Formula & Method & Remark & Result \\
\hline
Ta$_{0.71}$Al$_{0.18}$Ba$_{0.11}$O$_{2.15}$ glass & r2SCAN+rVV10 & a learned potential made the glass & harmonic specific heat at 500 K 0.376 kJ/(kg K); harmonic specific heat at 600 K 0.391 kJ/(kg K) \\
Hf$_{0.58}$Al$_{0.42}$O$_{1.79}$ glass & r2SCAN+rVV10 & a learned potential made the glass & harmonic specific heat at 100 K 0.128 kJ/(kg K); harmonic specific heat at 150 K 0.201 kJ/(kg K); harmonic specific heat at 200 K 0.262 kJ/(kg K); harmonic specific heat at 250 K 0.310 kJ/(kg K); harmonic specific heat at room temperature 0.347 kJ/(kg K); harmonic specific heat at 400 K 0.395 kJ/(kg K) \\
amorphous Nb78La8Ta8Si6 oxide & r2SCAN+rVV10 & a learned potential made the glass & harmonic specific heat at 500 K 0.539 kJ/(kg K); harmonic specific heat at 600 K 0.559 kJ/(kg K) \\
Te$_{0.52}$S$_{0.4}$Si$_{0.08}$ glass & r2SCAN+rVV10 & a learned potential made the glass & harmonic specific heat at 100 K 0.205 kJ/(kg K); harmonic specific heat at 150 K 0.241 kJ/(kg K); harmonic specific heat at 200 K 0.261 kJ/(kg K); harmonic specific heat at 250 K 0.274 kJ/(kg K); harmonic specific heat at room temperature 0.282 kJ/(kg K); harmonic specific heat at 400 K 0.292 kJ/(kg K) \\
As$_{0.45}$Se$_{0.35}$S$_{0.2}$ glass & r2SCAN+rVV10 & a learned potential made the glass & harmonic specific heat at 100 K 0.239 kJ/(kg K); harmonic specific heat at 150 K 0.292 kJ/(kg K); harmonic specific heat at 200 K 0.319 kJ/(kg K); harmonic specific heat at 250 K 0.335 kJ/(kg K); harmonic specific heat at room temperature 0.344 kJ/(kg K); harmonic specific heat at 400 K 0.354 kJ/(kg K) \\
glassy 35.1GeO$_{2}$–17In$_{2}$O$_{3}$–33.9SnO$_{2}$–14ZnO (mol%) & r2SCAN+rVV10 & a learned potential made the glass & harmonic specific heat at 500 K 0.484 kJ/(kg K); harmonic specific heat at 600 K 0.500 kJ/(kg K) \\
amorphous Zr64Lu18La13Hf5 oxide & r2SCAN+rVV10 & a learned potential made the glass & harmonic specific heat at 100 K 0.159 kJ/(kg K); harmonic specific heat at 150 K 0.240 kJ/(kg K); harmonic specific heat at 200 K 0.301 kJ/(kg K); harmonic specific heat at 250 K 0.346 kJ/(kg K); harmonic specific heat at room temperature 0.378 kJ/(kg K); harmonic specific heat at 400 K 0.417 kJ/(kg K) \\
amorphous Si68Zn32 oxide & r2SCAN+rVV10 & a learned potential made the glass & harmonic specific heat at 500 K 0.811 kJ/(kg K); harmonic specific heat at 600 K 0.857 kJ/(kg K) \\
amorphous Si40Ge21Te39 & r2SCAN+rVV10 & a learned potential made the glass & harmonic specific heat at 500 K 0.315 kJ/(kg K); harmonic specific heat at 600 K 0.318 kJ/(kg K) \\
amorphous Ge22Sb14Sn5Se59 & r2SCAN+rVV10 & a learned potential made the glass & harmonic specific heat at 100 K 0.210 kJ/(kg K); harmonic specific heat at 150 K 0.247 kJ/(kg K); harmonic specific heat at 200 K 0.264 kJ/(kg K); harmonic specific heat at 250 K 0.273 kJ/(kg K); harmonic specific heat at room temperature 0.278 kJ/(kg K); harmonic specific heat at 400 K 0.284 kJ/(kg K) \\
Zr$_{0.36}$Hf$_{0.26}$Nb$_{0.23}$Al$_{0.15}$O$_{2.04}$ glass & r2SCAN+rVV10 & a learned potential made the glass & harmonic specific heat at 500 K 0.487 kJ/(kg K); harmonic specific heat at 600 K 0.505 kJ/(kg K) \\
amorphous Ca70La30 & r²SCAN & a learned potential made the glass; some cells are partly ordered & harmonic specific heat at 100 K 0.299 kJ/(kg K); harmonic specific heat at 150 K 0.329 kJ/(kg K); harmonic specific heat at 200 K 0.341 kJ/(kg K); harmonic specific heat at 250 K 0.347 kJ/(kg K); harmonic specific heat at room temperature 0.350 kJ/(kg K); harmonic specific heat at 400 K 0.353 kJ/(kg K) \\
silicon boron oxynitride glass (Si$_{0.94}$B$_{0.06}$O$_{0.251}$N$_{1.146}$) & r2SCAN+rVV10 & a learned potential made the glass & harmonic specific heat at 100 K 0.165 kJ/(kg K); harmonic specific heat at 150 K 0.316 kJ/(kg K); harmonic specific heat at 200 K 0.459 kJ/(kg K); harmonic specific heat at 250 K 0.586 kJ/(kg K); harmonic specific heat at room temperature 0.694 kJ/(kg K); harmonic specific heat at 400 K 0.859 kJ/(kg K) \\
S$_{0.36}$Sb$_{0.35}$As$_{0.29}$ glass & r2SCAN+rVV10 & a learned potential made the glass & harmonic specific heat at 100 K 0.217 kJ/(kg K); harmonic specific heat at 150 K 0.264 kJ/(kg K); harmonic specific heat at 200 K 0.288 kJ/(kg K); harmonic specific heat at 250 K 0.301 kJ/(kg K); harmonic specific heat at room temperature 0.309 kJ/(kg K); harmonic specific heat at 400 K 0.317 kJ/(kg K) \\
Ge$_{0.5}$S$_{0.39}$Si$_{0.11}$ glass & r2SCAN+rVV10 & a learned potential made the glass & harmonic specific heat at 500 K 0.460 kJ/(kg K); harmonic specific heat at 600 K 0.466 kJ/(kg K) \\
silicon aluminum oxynitride glass (Si$_{0.81}$Al$_{0.19}$O$_{0.799}$N$_{0.737}$) & r2SCAN+rVV10 & a learned potential made the glass & harmonic specific heat at 500 K 0.970 kJ/(kg K); harmonic specific heat at 600 K 1.04 kJ/(kg K) \\
Te$_{0.51}$Sb$_{0.49}$ glass & r2SCAN+rVV10 & a learned potential made the glass & harmonic specific heat at 100 K 0.170 kJ/(kg K); harmonic specific heat at 150 K 0.185 kJ/(kg K); harmonic specific heat at 200 K 0.191 kJ/(kg K); harmonic specific heat at 250 K 0.194 kJ/(kg K); harmonic specific heat at room temperature 0.196 kJ/(kg K); harmonic specific heat at 400 K 0.198 kJ/(kg K) \\
Nb$_{0.63}$Ta$_{0.37}$O$_x$ glass & r2SCAN+rVV10 & a learned potential made the glass & harmonic specific heat at 500 K 0.464 kJ/(kg K); harmonic specific heat at 600 K 0.481 kJ/(kg K) \\
Al$_{0.78}$Ti$_{0.22}$O$_{1.61}$ glass & r2SCAN+rVV10 & a learned potential made the glass & harmonic specific heat at 100 K 0.222 kJ/(kg K); harmonic specific heat at 150 K 0.390 kJ/(kg K); harmonic specific heat at 200 K 0.538 kJ/(kg K); harmonic specific heat at 250 K 0.658 kJ/(kg K); harmonic specific heat at room temperature 0.751 kJ/(kg K); harmonic specific heat at 400 K 0.879 kJ/(kg K) \\
amorphous Ge36S64 & r2SCAN+rVV10 & a learned potential made the glass & harmonic specific heat at 100 K 0.272 kJ/(kg K); harmonic specific heat at 150 K 0.360 kJ/(kg K); harmonic specific heat at 200 K 0.417 kJ/(kg K); harmonic specific heat at 250 K 0.451 kJ/(kg K); harmonic specific heat at room temperature 0.473 kJ/(kg K); harmonic specific heat at 400 K 0.498 kJ/(kg K) \\
Hf$_{0.62}$Al$_{0.27}$La$_{0.11}$O$_{1.81}$ glass & r2SCAN+rVV10 & a learned potential made the glass & harmonic specific heat at 500 K 0.382 kJ/(kg K); harmonic specific heat at 600 K 0.396 kJ/(kg K) \\
W$_{0.77}$N$_{0.18}$Si$_{0.05}$ glass & r²SCAN & a learned potential made the glass; some cells are partly ordered & harmonic specific heat at 100 K 0.0991 kJ/(kg K); harmonic specific heat at 150 K 0.123 kJ/(kg K); harmonic specific heat at 200 K 0.137 kJ/(kg K); harmonic specific heat at 250 K 0.146 kJ/(kg K); harmonic specific heat at room temperature 0.152 kJ/(kg K); harmonic specific heat at 400 K 0.160 kJ/(kg K) \\
Si-C-B-N glass (24 at.% C, 17 at.% B and 11 at.% N, balance Si, 2.307 g/cm3) & r2SCAN+rVV10 & a learned potential made the glass & harmonic specific heat at 500 K 1.03 kJ/(kg K); harmonic specific heat at 600 K 1.09 kJ/(kg K) \\
Ta$_{0.59}$La$_{0.41}$O$_{2.09}$ glass & r2SCAN+rVV10 & a learned potential made the glass & harmonic specific heat at 500 K 0.350 kJ/(kg K); harmonic specific heat at 600 K 0.362 kJ/(kg K) \\